Computed values

formula  space group  theory  result
Rb2CuSbBr6  P-3m1  GGA-PBEsol  E_form -1.12 eV per atom
RuRhAl2  P4/mmm  GGA-PBE  volume per atom 13.5 A^3/atom